DFT results

| Compound | Case | Theory | Remark | Result |
|---|---|---|---|---|
| low-cristobalite SiO2(101) carrying 4.9 single (Q³) SiOH groups per 100 Å² | reaction O-H* + ZrBr4 → O-ZrBr3* + HBr (first ligand exchange), 1.63 nm² cell | HSE06-D3(BJ)//r2SCAN+rVV10 with a ωB97M-V cluster correction | r2SCAN+rVV10 missed its lab check on barriers | E(TS) − E(adsorbed reactants) 0.83 eV; TS energy relative to isolated reactants -0.50 eV; reverse energy barrier starting from an intermediate 0.69 eV; largest energy rise from any state to any later state along the reaction coordinate, including product desorption 0.83 eV |
| β-Si3N4(0001) (NH2: 6.0/nm², NH: 6.0/nm²) | reaction N-H* + Ti(OEt)4 → N-Ti(OEt)3* + EtOH (first ligand exchange), 1.50 nm² cell | r2SCAN+rVV10 | this method missed its lab check on barriers | E(TS) − E(adsorbed reactants) 0.67 eV; TS energy relative to isolated reactants -0.45 eV; backward activation energy from the adsorbed product complex 0.15 eV; largest energy rise from any state to any later state along the reaction coordinate, including product desorption 1.20 eV |
| Ge(100)-(2×1), with one H on each dimer atom | etch step (*Ge)2(*GeH)Ge(OH) + H2O(g) → (*Ge)2Ge(OH)2 + *GeH2 (H2O breaking the Ge-Ge dimer bond), 1.28 nm² cell | HSE06-D3(BJ)//r2SCAN+rVV10 with a ωB97M-V cluster correction | r2SCAN+rVV10 missed its lab check on barriers | E(TS) − E(adsorbed reactants) 1.32 eV; TS energy relative to isolated reactants 0.86 eV; back-reaction barrier 1.15 eV |